DFT results

- α-cristobalite SiO2(101) with 4.9 single silanols per nm², Si atom (in C6H15O6Si; bonded to 3 O, and to O of the surface) of the adsorbed product of the step O-Si(OEt)3* + O3 → O-Si(OEt)2(OCHMe-OOOH)* (earlier: Si(OEt)4 binds at O-H and loses OEt as EtOH), coverage 0.61 per nm²: r²SCAN ΔSCF on r²SCAN+rVV10 geometries (remark: its lab check passed, but had no case like this; the product may have lower forms) E_B(Si 2p3/2) (adsorbate-free surface E_vac = 0, calibrated to one experimental line) 108.68 eV, Si 2p3/2 core-level shift with respect to the substrate line 0.04 eV, Si 2p3/2 XPS shift due to initial-state effects, measured from the substrate's own peak 0.09 eV, final-state relaxation term in BE(Si 2p3/2) − BE(substrate Si 2p3/2) -0.05 eV
- Si0.5Ge0.5(100), with OH on each dimer's Si and H on its Ge, on alternate sides of the row, Si atom (in Cl5Si2; bonded to 2 Cl and Si, and to O of the surface) of the adsorbed product of the step O-H* + Si2Cl6 → O-Si(SiCl3)Cl2* + HCl (SiCl3 = trichlorosilyl), coverage 0.82 per nm²: PBEsol ΔSCF on r²SCAN+rVV10 geometries (remark: its lab check passed, but had no case like this; one random arrangement of the alloy; the product may have lower forms) E_B(Si 2p3/2) (adsorbate-free surface E_vac = 0, calibrated to one experimental line) 107.15 eV, Si 2p3/2 core-level shift with respect to the substrate line 3.38 eV
- Si(100)-(2×1), with one F on each dimer atom, surface Si atom (bonded to F and 2 Si, and to O of the adsorbate; 1.4 Å below the adsorbate-free surface's top heavy atom) beside reacted CO2 (inserted into a surface Si-Si bond), coverage 0.85 per nm²: r²SCAN ΔSCF on r²SCAN+rVV10 geometries (remark: other products may be lower) E_B(Si 2p3/2) (adsorbate-free surface E_vac = 0, calibrated to one experimental line) 107.59 eV, Si 2p3/2 core-level shift with respect to the substrate line 2.05 eV, Si 2p3/2 XPS shift due to initial-state effects, measured from the substrate's own peak 1.21 eV, final-state relaxation term in BE(Si 2p3/2) − BE(substrate Si 2p3/2) 0.84 eV
- bare β-Si3N4(10-10), Si atom (bonded to 3 C and Cl) of intact adsorbed SiMe3Cl, coverage 0.76 per nm²: PBEsol ΔSCF on r²SCAN+rVV10 geometries (remark: its lab check passed, but had no case like this; at best metastable, as a reacted form is lower) E_B(Si 2p3/2) (adsorbate-free surface E_vac = 0, calibrated to one experimental line) 107.68 eV, Si 2p3/2 core-level shift with respect to the substrate line 0.41 eV
- clean anatase TiO₂(101), Si atom (bonded to 3 C and Cl) of intact adsorbed SiMe3Cl, coverage 0.86 × 10¹⁴ cm⁻²: r²SCAN ΔSCF on r²SCAN+rVV10 geometries (remark: its lab check passed, but had no case like this; at best metastable, as a reacted form is lower) E_B(Si 2p3/2) (adsorbate-free surface E_vac = 0, calibrated to one experimental line) 106.80 eV
- monoclinic ZrO₂(1̄11) hydroxylated to 4.5 bridged OH groups/nm², Si atom (bonded to 2 H and N, and to 2 O of the surface) of intact adsorbed SiH3(NiPr2), coverage 0.75 × 10¹⁴ cm⁻²: r²SCAN ΔSCF on r²SCAN+rVV10 geometries (remark: its lab check passed, but had no case like this; a bond of the surface opens) E_B(Si 2p3/2) (adsorbate-free surface E_vac = 0, calibrated to one experimental line) 105.49 eV
- clean surface of HfO₂ in the amorphous phase, Si atom (in C3H9Si; bonded to 3 C, and to O of the surface) of reacted SiMe3Cl (split into C3H9Si (on O) and Cl (on Hf)), coverage 0.84 × 10¹⁴ cm⁻²: HSE06 ΔSCF on r²SCAN+rVV10 geometries (remark: its lab check passed, but had no case like this; one small patch, and a learned potential made the glass; other products may be lower) E_B(Si 2p3/2) (adsorbate-free surface E_vac = 0, calibrated to one experimental line) 106.00 eV
- pristine C54 TiSi₂(001), Si atom (bonded to H, and to 2 Si and 2 Ti of the surface) of intact adsorbed SiH3, coverage 0.64 × 10¹⁴ cm⁻²: RPBE ΔSCF on r²SCAN+rVV10 geometries (remark: its lab check passed, but had no case like this; the thin slab distorts; the surface is metastable, as it has a lower form) Si 2p3/2 binding energy (referenced to the Fermi level, calibrated to one measured line) 100.04 eV, Si 2p3/2 core-level shift with respect to the substrate line 0.96 eV